unsupported (111) nanosheet of 5 cation layers taken from the cubic P-43m polymorph of ZrO2, at +1.5% biaxial strain, bare, held to its symmetry; r2SCAN+rVV10 (remark: not checked against measurements; keeps its phase only while its symmetry is held); mean cation–anion bond length in cation layer 1 (numbered from the higher-vacuum-level side): 2.185 Å; mean cation–anion bond length in cation layer 2 (numbered from the higher-vacuum-level side): 2.180 Å; mean cation–anion bond length in cation layer 3 (numbered from the higher-vacuum-level side): 2.185 Å; mean cation–anion bond length in cation layer 4 (numbered from the higher-vacuum-level side): 2.182 Å; mean cation–anion bond length in cation layer 5 (numbered from the higher-vacuum-level side): 2.180 Å